DFT results

Formula & System & Method & Bond distance of the new Si–Cl bond in the final state [angstrom] \\
\hline
F-decorated α-quartz SiO$_{2}$(0001), 9.7 F per nm² & etch step (*O)2SiF2 + Cl(g) → (*O)SiClF2 + *O• (Cl• breaking the Si-O back bond, from the Si side), A = 1.44 nm² per surface cell & r²SCAN+rVV10 & 2.00 \\